{"formula": "BaGa3", "sg": "P63/mmc, hexagonal", "case": "(10-11) surface plane, 14.5 Å film", "xc": "vdW-DF3-opt2", "remark": "doubtful: it includes the strain energy of another functional's geometry", "γ_surf [J m⁻²]": 0.70}
{"formula": "Co4Ni", "sg": "Immm, orthorhombic", "case": "(010) surface plane, 5.2 Å film", "xc": "HSE06", "remark": "doubtful: it includes the strain energy of another functional's geometry", "γ_surf [J m⁻²]": 1.75}
{"formula": "SrAuGa2Sn", "sg": "Imm2, orthorhombic", "case": "(100) surface plane, 8.7 Å film", "xc": "PET-MAD-S 1.6 (machine-learned potential)", "γ_surf [J m⁻²]": 0.71}
{"formula": "Nb4InC2Se", "sg": "P-6m2", "case": "(11-20) surface, 6.5 Å film", "xc": "PBEsol", "γ_surf [J m⁻²]": 2.26}
{"formula": "HfZrAsP", "sg": "P-3m1, trigonal", "case": "(11-20) surface plane, 5.5 Å film", "xc": "PBEsol", "γ_surf [J m⁻²]": 1.88}
{"formula": "L12 YPd3", "sg": "Pm-3m, cubic", "case": "(111) surface plane, 7.0 Å film", "xc": "r2SCAN", "γ_surf [J m⁻²]": 1.51}
{"formula": "VSn2", "sg": "P6422, hexagonal", "case": "(11-20) surface plane, 11.3 Å film", "xc": "PET-OMat-S (machine-learned potential)", "γ_surf [J m⁻²]": 0.62}
{"formula": "BaRuIrGe2", "sg": "I-4m2, tetragonal", "case": "(100) surface plane, 12.8 Å film", "xc": "r2SCAN", "γ_surf [J m⁻²]": 1.45}
{"formula": "ScNiSn", "sg": "P-62m", "case": "(10-10) surface, 18.5 Å film", "xc": "r2SCAN+rVV10", "γ_surf [J m⁻²]": 1.80}
{"formula": "Cd4HgTe5", "sg": "I-4m2, tetragonal", "case": "(100) surface plane, 9.2 Å film", "xc": "BEEF-vdW", "remark": "doubtful: it includes the strain energy of another functional's geometry", "γ_surf [J m⁻²]": 0.22}
{"formula": "PbCdOCl2", "sg": "P21/c", "case": "(010) surface, 12.1 Å film", "xc": "LDA", "remark": "doubtful: it includes the strain energy of another functional's geometry", "γ_surf [J m⁻²]": 0.27}
{"formula": "Pd2Au2Ag3", "sg": "C2/m, monoclinic", "case": "(110) surface plane, 3.7 Å film", "xc": "HSE06", "remark": "doubtful: it includes the strain energy of another functional's geometry", "γ_surf [J m⁻²]": 1.23}